Calculated properties

When a surface Zn atom (bonded to 4 O; 1.1 Å below the adsorbate-free surface's top heavy atom) beside intact adsorbed TiCl4 on amorphous InGaZnO4 with 6.9 OH per nm² (coverage 0.86 per nm²) is calculated with r²SCAN ΔSCF on r²SCAN+rVV10 geometries (remark: its lab check passed, but had no case like this; one small patch, and a learned potential made the glass; the surface is metastable, as it has a lower form; its calibration, in a metal, may not carry over; a bond of the surface opens), the binding energy E_b of the zinc 2p3/2 level with respect to the vacuum level of the surface without adsorbates (calibrated to one measured line) is 1026.79 eV.

When the reaction O-[C4H12NSi]* + HfCp(OMe)3 → O-Hf(C5H5)(OMe)2* + [C4H12NSi]OMe (HfCp(OMe)3 = (cyclopentadienyl)trimethoxohafnium) at a full inhibitor layer of bis(dimethylamino)dimethylsilane (bound by SiMe2(NMe2)2 + H* → SiC4H12N* + C2H7N; 1.7 per nm²), less one molecule per cell, on a-HfO₂ with an OH site density of 6.7 sites/nm² (1.19 nm² cell, gas at 10 Pa) is calculated with transition-state theory on rev-vdW-DF2//r²SCAN+rVV10 (remark: not checked against measurements; one patch of a glass that a learned potential made; with estimated vibrations), the log10(net TOF / s⁻¹) at 150 °C, without competing reactions is -10.9, the log10(net TOF / s⁻¹) at 250 °C, without competing reactions is -10.2 and the log10(net TOF / s⁻¹) at 350 °C, without competing reactions is -9.7.

When the reaction OH* + HexSH → C6H13S* + H2O (HexSH = hexanethiol) on a-SiO₂ with an OH site density of 4.1 sites/nm² (1.45 nm² cell, gas at 10 Pa) is calculated with transition-state theory on r²SCAN+rVV10 (remark: this method missed its lab check on sticking probabilities; one patch of a glass that a learned potential made; the slab has a lower form), the log10(net TOF / s⁻¹) at 150 °C, without competing reactions is -9.2, the log10(net TOF / s⁻¹) at 250 °C, without competing reactions is -7.7, the log10(net TOF / s⁻¹) at 350 °C, without competing reactions is -6.7 and the log10(net TOF / s⁻¹) at 450 °C, without competing reactions is -5.9.

We ran rev-vdW-DF2 on breakdown of Al(CH₃)₂Cl already adsorbed on Al/Sc-terminated Al₃Sc(111) into Al(CH₃)Cl* and CH₃* (remark: this method missed its lab check) and found that its activation energy from the adsorbed reactant is 0.44 eV and its TS energy vs. gas-phase reactant is -0.99 eV.

When the aqueous cleavage of the Si-Si bond of Si(OH)-Si at a corner of a ten-atom cage cut from silicon and capped with H, as on a (111) face (a cluster model of silicon) by water (3 further explicit waters, in pure water, associative path) is calculated with ωB97M-V/SMD//B3LYP-D4 (remark: this method missed its lab check; the vibrations don't confirm a saddle), the G(TS1) − G(separated reactants) for Si–O bond formation with H transfer at 25 °C is 97.0 kJ mol⁻¹.

We ran r2SCAN meta-GGA on C at an interstitial site complexed with a substitutional B atom in silicon (Si) (charge +1, C3v symmetry, atom: the defect's B, with 1 C and 1 Si as neighbours) (remark: the structure may be metastable in r2SCAN) and found that its C-B-Si angle is 179 deg.

We ran DFT (PBEsol) on La-doped polar orthorhombic Hf₀.₅Zr₀.₅O₂ (Pca2₁) with La on 6.25% of cation sites and charge-compensating vacancies on 1.56% of O sites ((111) film at +3% biaxial strain, one quasi-random Hf15Zr15La2O63 cell, uniform polarization reversal with oxygen crossing the cation planes, through Pbcm) (remark: the same calculation in r2SCAN+rVV10 missed its lab check; real films switch at far lower fields) and found that its forward-switching intrinsic E_c, from the steepest gradient of the energy–polarization path is 17.9 MV/cm and its ideal coercive field from the steepest point of the switching energy profile, backward is 16.7 MV/cm.

When polar orthorhombic (Pca21) Hf0.5Zr0.5O2 with Mg on 3.12% of the cation sites and compensating vacancies on 1.56% of the O sites ((111) film at +1% biaxial strain, one quasi-random Zr16Hf15MgO63 cell, uniform polarization reversal with the polar and spacer layers swapping roles) is calculated with DFT (PBEsol) (remark: not checked against measurements), the ΔE(reversed − initial), same dopant site occupancy is 15.4 meV per formula unit and the ½ΔP on switching, c-axis component is 48.6 μC cm⁻².

When the gas-phase reaction GaPh3 → GaPh2 + Ph is calculated with CCSD(T)//PBE0-D3(BJ) (remark: not checked against measurements), the bond dissociation energy at 298 K (as an enthalpy) is 377.2 kJ mol⁻¹.

When the reaction Cl* + H* → HCl(g) (recombinative desorption) at neighbouring atoms of two dimers in one row (Si-Cl and Si-H) on otherwise clean Si(001)-2×1, with one Sn atom in the nearest like top site that isn't bonded to the site (2.36 nm² cell) is calculated with transition-state theory on RPBE//r²SCAN+rVV10 (remark: r2SCAN+rVV10 missed its lab check on barriers; a state with two lone dangling bonds may have a lower, spin-polarized form; the products lie above the transition state; the saddle may be that of another motion), the decadic logarithm of the kinetic constant for passing over the barrier, k in s⁻¹, at 400 °C is -0.5, the decadic logarithm of the kinetic constant for passing over the barrier, k in s⁻¹, at 600 °C is 3.0, the decadic logarithm of the kinetic constant for passing over the barrier, k in s⁻¹, at 800 °C is 5.2 and the decadic logarithm of the kinetic constant for passing over the barrier, k in s⁻¹, at 1000 °C is 6.7.

When the gas-phase dissociative ionization e⁻ + Se(vinyl) → Se + C2H3⁺ + 2 e⁻ is calculated with PBE0-D3(BJ)//ωB97X-D3(BJ) (remark: not checked against measurements), the thermochemical reaction threshold ΔE(0 K) is 11.97 eV.

When Gd-doped m-ZrO₂ (P21/c), 12.5 cat% Gd, with 3.12% compensating O vacancies (clamped to the polar phase's (001) plane at 0% biaxial strain, in its own lowest orientation, one quasi-random Zr28Gd4O62 cell) is calculated with r2SCAN meta-GGA (remark: not checked against measurements; 4f levels left out), the calculated band gap E_g (counting any defect levels) is 4.06 eV.